Calculated properties

rev-vdW-DF2 predicts that the band of the C-C stretch of CH3 bonded to C (mixed with the rock of CH3 bonded to C; one mode per cell) at the reacting site after the step O-H* + Ru(EtCp)2 → O-Ru(EtCp)* + EtCpH on hydroxylated α-Al2O3(0001) (15.3 bridging OH/nm²) (slab model with a cell area of 1.4 nm²) (remark: such values missed their lab check in r2SCAN+rVV10; the product may have lower forms) has a band position (harmonic approximation) of 959 cm-1.
hybrid DFT (HSE06) predicts that C on N's site next to a vacancy of O in Si2N2O (space group Cmc21) (in its lowest form at each charge) (remark: not checked against measurements) has a relaxation volume in charge state -1 with the Fermi level at the valence band maximum of -1.3 Å^3, a relaxation volume (charge state -1, electron reservoir at the CBM) of -10.6 Å^3, a dE_f/dε_∥ ((001) biaxial strain, tension positive, charge state -1, EF = E_VBM) of 123 meV/% and a strain coefficient of the formation energy for uniaxial stress along [100], tension positive, charge state q = -1, EF = VBM of 128 meV/%.
optB88-vdW//rev-vdW-DF2 gives the dissociation of SiBr2Cl* into SiBrCl* and Br* on the Si-terminated HfSi(210) surface (lattice parameters b < c < a) (remark: the same calculation in rev-vdW-DF2 missed its lab check) an intrinsic activation energy of the surface step, from the adsorbed reactant of 0.05 eV.
hybrid DFT (HSE06) gives a substitutional aluminum impurity at the silicon site neighboring an interstitial lithium atom in alpha-quartz SiO2 (charge -1, spin 1/2, about C1 symmetry, nucleus: Si with 4 O at 1.63 to 1.70 Å and 1 Li at 2.62 Å, 2.65 Å from the atom with the most spin) (remark: this charge is never the stable one; the isotropic part lacks core polarization) a ²⁹Si Fermi contact term of -99.3 MHz and an anisotropic ²⁹Si hyperfine constant b (A∥ = a + 2b) of -13.0 MHz.
r2SCAN+rVV10 gives a top Hf atom (originally bonded to 6 F) carrying 2 H (the surface has 2 F fewer) on HfF4(-111) (1.78 nm² cell) a QTAIM charge of the Hf atom of 2.76 e, a total net charge on the ligands (Bader) of -1.09 e, an outward relaxation of the Hf atom of -0.33 Å, a shortest hafnium–surface bond length of 2.09 Å and a remaining back-bond count of the Hf atom to the surface of 3.
transition-state theory on PBEsol gives the Al monomer at an A step (square microfacet) on Zr(0001) (remark: the same calculation in r2SCAN+rVV10 missed its lab check on barriers) a rate constant k(25 °C) per path for hops along the step's lower edge of 250000 s⁻¹, a rate constant k(100 °C) per path for hops along the step's lower edge of 7.2e+06 s⁻¹, a rate constant k(250 °C) per path for hops along the step's lower edge of 3.3e+08 s⁻¹ and a rate constant k(400 °C) per path for hops along the step's lower edge of 2.8e+09 s⁻¹.
binary-encounter-Bethe (BEB) theory on G0W0 levels//ωB97X-D3(BJ) gives gaseous Zr(iPr)(OMe)3 (name: isopropyltrimethoxozirconium) (remark: not checked against measurements) a peak total electron-impact ionisation cross-section of 29.4 Å² and an electron ionization (EI) cross-section peak energy of 76 eV.
rev-vdW-DF2 predicts that an ordered monolayer of the sulfonic acid C8H18O3S (R-SO3H → RSO3* + ½ H2, R = octyl) on bare Au(111) (4.58 molecules per nm², 1 per cell) (remark: without the herringbone reconstruction) has a no. of gauche bonds in tails of 0 per cell, an average number of bonds between adsorbate and surface, Nb of 2 per molecule and an avg. bond length, adsorbate O to substrate Au of 2.31 Å.
r2SCAN+rVV10 gives the removal of one surface atom as Ti(g) on initially bare TiN(100), after adsorbing 8.4 S per nm² (0.71 nm² cell) (remark: not checked against measurements; a rebuilt layer, which a real surface needn't reach; an upper bound; the slab may be too thin) a ΔE_removal at the most favorable site found, with any ligands drawn from the surface of 8.93 eV.
harmonic transition-state theory on r2SCAN+rVV10//rev-vdW-DF2 gives the surface reaction SiH2I2* → SiH2I* + I* on silicon-terminated CoSi2(111) precovered with 3.4 acac/nm² (1.49 nm² cell, acac: acetylacetonate) (remark: the same calculation in rev-vdW-DF2 missed its lab check on clean surfaces' barriers; the layer has a lower arrangement that the search missed; the surface itself rearranges; counts from the reactant's rearranged layer; the top may be too high, as its layer is in a higher form than the reactant's; the barrier may be too low, as DFT didn't follow the whole path; a lower path may have been missed) a log10 of the reactive sticking coefficient at 300 °C, neglecting site blocking by the layer of -13.2.
G0W0@ωB97X-D3(BJ)//ωB97X-D3(BJ) predicts that gaseous W(CO)4(CNMe) (name: tetracarbonyl(methyl isocyanide)tungsten) (remark: not checked against measurements) has an IE of occupied level 7, numbered from the top with degenerate levels merged of 14.2 eV, an IE of occupied level 8, numbered from the top with degenerate levels merged of 14.8 eV, an IE of occupied level 9, numbered from the top with degenerate levels merged of 14.8 eV, an IE of occupied level 10, numbered from the top with degenerate levels merged of 15.2 eV, an IE of occupied level 11, numbered from the top with degenerate levels merged of 15.8 eV and an IE of occupied level 12, numbered from the top with degenerate levels merged of 16.9 eV.
DFT (r2SCAN) predicts that an oxygen vacancy neighboring an oxygen vacancy in rhombohedral LaAlO3 (space group R-3c) (charge state 0) (remark: such values missed their lab check, which had only other elements) has an Al 2p initial-state CLS (binding-energy scale, perfect-crystal reference) of one atom at a distance of 1.3 Å from the defect centre of -0.23 eV, a La 3d ΔBE (initial state, defective minus perfect crystal, 2-atom average at 2.3 Å from the defect center) of -0.40 eV, an Al 2p initial-state CLS (binding-energy scale, perfect-crystal reference) of one atom at a distance of 3.0 Å from the defect centre of 0.05 eV, an Al 2p initial-state CLS (binding-energy scale, perfect-crystal reference) of one atom at a distance of 3.1 Å from the defect centre of 0.06 eV, a La 3d binding energy shift from the defect-free crystal in the initial-state approximation, for one atom 3.5 Å from the defect centre (lower value of 2 site types at this distance) of -0.18 eV and a La 3d BE(defective) − BE(pristine), initial state only, single atom, higher-valued of 2 kinds of site at 3.5 Å from the defect centre of -0.12 eV.